Within DFT-r2SCAN, rhombohedral Sn2AuCs3 (R3) is found to have a volume of 49.5 Å^3/atom.